DFT results

Calculations on NbKBr6 (space group F-43m, #216) with r²SCAN yield a formation energy from the elements of -1.27 eV/atom. With PBEsol+DMFT at 600 K, paramagnetic, we obtain for MoFeY2O7 (space group Imma, #74) (double counting: following, kelvin: 600) a paramagnetic DFT+DMFT gap of 0.0 eV, a max. long-lived local moment mz (DMFT, PM phase) of 4.6 μB and a largest unscreened (instantaneous) local moment along one axis within DMFT of 4.61 μB. Calculations on CoCa2O4 (space group P21/c, #14) with r2SCAN+U yield a calculated density of 3.69 g/cc and a ΔE vs. competing phases of 69 meV/atom. With PBEsol+DMFT at 600 K, we obtain for VO (space group C2/m) (double counting: following, kelvin: 600) a magnetic-ion share of the DMFT DOS at the gap edge where that share is smaller (0 if gapless or if a wide band sets the gap) of 0.0 %. Calculations on Zr3Te4I4 (space group P3m1) with r2SCAN+D4 yield a formation energy from the elements of -0.97 eV/atom. Calculations on vacancy-ordered double perovskite Cs2ZrBr6 (space group Fm-3m) with r2SCAN+rVV10 yield a volume of 34.9 A^3/atom. Calculations on Co2FeSi2 (space group I4/mmm, #139) with PBE yield a formation energy from the elements of -0.13 eV/atom. Calculations on Fe2ZnRb4GeS8 (space group P2, #3) with r²SCAN yield a volume of 27.7 A^3/atom. With r2SCAN+rVV10, we obtain for Mg5BaSb4 (space group I-4, #82) (spin-restricted) a volume of 29.9 A^3/atom. Calculations on MgTiN2 (space group R-3m) (ion: Mg, by: vacancy) with the learned potential PET-MAD (on structures that it relaxed and DFT didn't) yield a Mg vacancy migration barrier from a machine-learned potential of 2.40 eV. Calculations on Ruddlesden–Popper antiperovskite Li7O2Br3 with r²SCAN yield a calculated density of 3.18 g/cc, a ΔE vs. competing phases of 23 meV/atom and a cohesive energy of 3.56 eV/atom. With PET-OMat, harmonic, on a structure that the potential relaxed and DFT didn't, we obtain for MnNiBa2O6 (space group R-3m, #166) a MLIP-predicted lowest ω_opt(Γ) (< 0 if imaginary) of 71 cm-1, a ML-potential frequency of the top Gamma-point phonon excluding the LO shift of 588 cm-1, a lowest phonon frequency at cell-doubling wavevectors from a machine-learning potential (negative if imaginary) of 38 cm-1, a largest imaginary phonon frequency from a machine-learning potential (given as negative, 0 if none) of 0 cm-1, a highest phonon wavenumber calculated with a machine-learning force field of 600 cm-1 and an average phonon frequency from a machine-learning interatomic potential of 286 cm-1. With r2SCAN+U, we obtain for Ag3NiF6 (space group Pmma) a magnetization M of 0.00 μB per atom. With r²SCAN, we obtain for Sc2CdC (space group P63/mmc) a maximum atomic magnetic moment μ_max of 0.10 μB, a saturation magnetization of 0.11 T, a magnitude of the spin polarization at the Fermi level of 14 % and an energy of the lowest non-ferromagnetic order relative to the ferromagnetic state of 12 meV per magnetic atom. With PBE, we obtain for Fe2Ta3Si3C (space group P63/mcm, #193) a maximum atomic magnetic moment μ_max of 1.67 μB, a saturation magnetization of 0.00 T, a magnitude of the spin polarization at the Fermi level of 0.0 % and an energy of the lowest non-ferromagnetic order relative to the ferromagnetic state of -21 meV per magnetic atom. With r2SCAN+D4, we obtain for H4S3O6Cl6 (space group C2) a volume of 16.8 A^3/atom. With r2SCAN+rVV10, we obtain for PbKIO6 (space group P312, #149) a calculated density of 5.29 g/cc, a ΔE vs. competing phases of 34 meV/atom and a cohesive energy of 3.41 eV/atom. Calculations on GaSc2C MAX phase with r²SCAN yield a calculated density of 4.12 g/cc, a ΔE vs. competing phases of 58 meV/atom and a DOS at EF of 0.51 per eV per atom. With r²SCAN, we obtain for Li4(PO4)F (space group P-1) a formation energy from the elements of -2.69 eV/atom. Calculations on ordered Zr1.5Ti0.5Rh (space group Fmm2, #42) with r²SCAN yield a maximum atomic magnetic moment μ_max of 0.84 μB, a saturation magnetization of 0.08 T, a magnitude of the spin polarization at the Fermi level of 14 % and an energy of the lowest non-ferromagnetic order relative to the ferromagnetic state of 56 meV per magnetic atom. With PBE, we obtain for Ta5In (space group P4/mmm) a volume of 18.8 A^3/atom. With r2SCAN+U, we obtain for Cs3FeO5P (space group Cc, #9) a volume of 22.1 A^3/atom. Calculations on Co2BaKO4 (space group I-4, #82) with r2SCAN+U yield a formation energy from the elements of -1.74 eV/atom. With r2SCAN+D4, we obtain for Si2H6S (space group I41md, #109) a calculated minimum direct band gap of 5.40 eV. With G0W0 with the Bethe-Salpeter equation (from r2SCAN), we obtain for quartz (silicon(IV) oxide) (space group P3121, #152) (remark: estimated for the indirect exciton, with the direct one at 8.87 eV) a calculated G0W0+BSE optical gap of 8.56 eV. In the lab, it shows a band gap of 9.0 eV (quartz, approximate). With PBEsol, we obtain for NaAlS2 (space group R-3m) (compare: structure) a PBEsol equilibrium volume of 17.75 A^3/atom and a PBEsol formation enthalpy ΔHf at 0 K of -1.225 eV/atom. With r2SCAN+rVV10, we obtain for Be2ScCN (space group P3m1, #156) a bulk elastic modulus of 203 GPa. With HSE06, we obtain for LiNa2Se3 (space group P1, #1) a formation energy from the elements of -0.93 eV/atom. Calculations on V2Au2F15 (space group P-1, #2) with r2SCAN+U yield a formation energy from the elements of -2.15 eV/atom. With r²SCAN, we obtain for Ni3Mn (space group P63/mmc, #194) a formation energy from the elements of -0.17 eV/atom. With r2SCAN+U, we obtain for RhCoLi2O4 (space group Imma, #74) a formation energy from the elements of -1.59 eV/atom. With r2SCAN+rVV10, we obtain for cadmium metaarsenate (CdAs2O6) (space group P-31m, #162) a bulk elastic modulus of 158 GPa.